When KTlOsCl6 (C2) is calculated with r²SCAN+rVV10, the hole mass (at 2° from c) is 2.3 m_e, the hole mass (at 2° from the normal to the bc plane) is 46 m_e and the hole mass (along b) is 50 m_e.

When AgMgPdF6 (C2/c) is calculated with r2SCAN meta-GGA, the hole mass (at 13° from [101]) is 1.6 m_e, the hole mass (along b) is 4.0 m_e and the hole mass (at 21° from [10−1]) is 6.5 m_e.

We ran r²SCAN+rVV10 on Ba10Bi3Sb3 (P-62m) and found that its hole mass (in the ab plane) is 1.9 m_e and its hole mass (along c) is 11 m_e.

When AgTcO4F (P-1) is calculated with r²SCAN+rVV10, the hole mass (at 16° from the normal to the ac plane) is 4.5 m_e, the hole mass (at 6° from [101]) is 5.0 m_e and the hole mass (at 19° from [10−1]) is 9.8 m_e.

We ran r²SCAN+U+rVV10 on Rb6Co3Cl14 (P1) and found that its hole mass (along a) is 5.6 m_e.

We ran r²SCAN+U on Ti2O2F3 (Cc) and found that its hole mass (normal to the ab plane) is 6.8 m_e, its hole mass (along b) is 9.7 m_e and its hole mass (along a) is 15 m_e.

We ran r²SCAN+U+rVV10 on TlFe2SnCl8 (P1) and found that its hole mass (at 7° from c) is 5.4 m_e, its hole mass (at 13° from the normal to the ac plane) is 10 m_e and its hole mass (at 20° from a) is 34 m_e.

When Pb2UCl8 (C2/m) is calculated with r²SCAN+rVV10, the hole mass (at 4° from c) is 21 m_e.